formula, space group, theory, remark, result, lab value
PtVSbS6, P2/c, r2SCAN+rVV10, -, formation energy -0.57 eV/atom, -
ThCr2Si2-type SrCo2Si2, -, DFT (r2SCAN), -, volume 16.5 Å³/atom, -
GdFeO3-type SrRuO3, -, DFT (r2SCAN), -, density 6.48 g/cm³; energy above competing phases -19 meV/atom; cohesive energy 5.37 eV/atom; states at Fermi level 0.24 per eV per atom, density 6.484 g/cm³ (orthorhombic)
MoF4, "P2_1/c, No. 14", r2SCAN+U+rVV10, the magnetic order is undecided, net magnetic moment 0.40 μB/atom, -
Ba2Sn2Te, R-3m, DFT (r2SCAN), -, shear modulus 20 GPa; Young's modulus 51 GPa, -
Mg11V5O16, "R-3m, No. 166", r2SCAN+U, -, formation energy -2.76 eV/atom, -
Fe3GaN4, I-42m, DFT (r2SCAN), -, net moment per magnetic atom with spins free to turn 0.00 μB, -
NbSbSe4, P3, r2SCAN+rVV10, the magnetic order is undecided, net magnetic moment 0.15 μB/atom, -